First-principles data

W4La2SiGe3C2 (space group I4mm), under uniaxial strain of -0.8% in the [110] direction by PET-MAD-S 1.6 (machine-learned potential) => energy relative to the unstrained cell 1.231 meV/atom, uniaxial stress, positive in tension -2.949 GPa
indium(II) selenide (InSe) (space group C2/m), -1.5% biaxial strain parallel to (100) by r2SCAN+rVV10 (remark: doubtful: it relaxed to a cell whose proportions differ from the given one's by over 8%) => energy relative to the unstrained cell 2.220 meV/atom, mean in-plane stress, positive in tension -0.925 GPa
BaGa (space group R-3m), -1.5% uniaxial strain along [11-20] by HISS => energy relative to the unstrained cell 1.345 meV/atom, uniaxial stress, positive in tension -0.802 GPa
CaN2Cl2 (space group C2/m), +0.8% biaxial strain parallel to (001) by vdW-DF-cx => energy relative to the unstrained cell 0.355 meV/atom, mean in-plane stress, positive in tension 0.290 GPa
AlIn2P2As (space group P3m1), -1.5% biaxial strain parallel to (0001) by r²SCAN => energy relative to the unstrained cell 5.533 meV/atom, mean in-plane stress, positive in tension -2.418 GPa
AlB2N3 (space group P3m1), +2% biaxial strain parallel to (11-20) by r²SCAN => energy relative to the unstrained cell 12.27 meV/atom, mean in-plane stress, positive in tension 13.19 GPa
AuLaSe2 (space group C2/m), -2% biaxial strain parallel to (001) by r²SCAN => energy relative to the unstrained cell 4.219 meV/atom, mean in-plane stress, positive in tension -1.099 GPa
B2PAs (space group I-42d), +0.8% biaxial strain parallel to (100) by GGA-PBEsol => energy relative to the unstrained cell 1.684 meV/atom, mean in-plane stress, positive in tension 2.722 GPa
Rb4HCl2Br (space group P2/m), +0.5% uniaxial strain along [100] by PET-OMAD-S (machine-learned potential) => energy relative to the unstrained cell 0.036 meV/atom, uniaxial stress, positive in tension 0.068 GPa
Ge3Si2 (space group R-3m), +1.5% biaxial strain in the (0001) plane by Tersoff (force field) => energy relative to the unstrained cell 5.807 meV/atom, mean in-plane stress, positive in tension 2.819 GPa
cubic aluminium nitride (space group F-43m), under uniaxial strain of -2% in the [110] direction by TM => energy relative to the unstrained cell 4.386 meV/atom, uniaxial stress, positive in tension -6.727 GPa
InAgGeSe4 (space group I-4), under uniaxial strain of +1% in the [001] direction by r2SCAN+D3(BJ) => energy relative to the unstrained cell 0.229 meV/atom, uniaxial stress, positive in tension 0.286 GPa
Al6P3AsSb2 (space group P3m1), +1% uniaxial strain along [0001], other dimensions held by PET-MAD-S 1.6 (machine-learned potential) => energy relative to the unstrained cell 1.055 meV/atom, uniaxial stress, positive in tension 1.425 GPa
TiGeO4 (space group Cmmm), -1.5% uniaxial strain along [001] by rigid-ion Morse (force field) => energy relative to the unstrained cell 3.022 meV/atom, uniaxial stress, positive in tension -6.575 GPa
SnTlScBr6 (space group P312), under uniaxial strain of +1.5% in the [1-100] direction by SevenNet-l3i5 (machine-learned potential) => energy relative to the unstrained cell 0.232 meV/atom, uniaxial stress, positive in tension 0.129 GPa
InSc2N3 (space group P-3m1), -2.4% biaxial strain parallel to (0001) by TM => energy relative to the unstrained cell 21.59 meV/atom, mean in-plane stress, positive in tension -11.96 GPa
Al2GeTe (space group I-42d), +1.5% shear strain between [100] and [001] by PET-MAD-S 1.6 (machine-learned potential) => energy relative to the unstrained cell 0.747 meV/atom, shear stress 0.616 GPa
CdZn3Mg2S2Se4 (space group P1), -4.5% biaxial strain parallel to (100), zero out-of-plane strain by r²SCAN => energy relative to the unstrained cell 45.72 meV/atom, mean in-plane stress, positive in tension -7.509 GPa
Hg2STe (space group P-4m2), +1% biaxial strain parallel to (001) by LDA => energy relative to the unstrained cell 0.805 meV/atom, mean in-plane stress, positive in tension 0.431 GPa
NbTaAs4 (space group Cm), under uniaxial strain of +1.5% in the [001] direction by HISS+SOC => energy relative to the unstrained cell 3.467 meV/atom, uniaxial stress, positive in tension 4.138 GPa
Si6GeCSn4 (space group C2), +1.2% biaxial strain parallel to (001) by PET-MAD-S 1.6 (machine-learned potential) => energy relative to the unstrained cell 2.392 meV/atom, mean in-plane stress, positive in tension 1.384 GPa
burnt lime (CaO), +1.6% biaxial strain parallel to (111), zero out-of-plane strain by r2SCAN+D3(BJ)-ATM => energy relative to the unstrained cell 6.159 meV/atom, mean in-plane stress, positive in tension 4.375 GPa
LuSb2O4Cl (space group P4/mmm), +0.8% biaxial strain parallel to (100) by r2SCAN+D3(BJ) => energy relative to the unstrained cell 0.794 meV/atom, mean in-plane stress, positive in tension 1.047 GPa
RuNiCuAl2 (space group I4mm), -1.2% uniaxial strain along [110] by SevenNet-l3i5 (machine-learned potential) => energy relative to the unstrained cell 1.196 meV/atom, uniaxial stress, positive in tension -2.527 GPa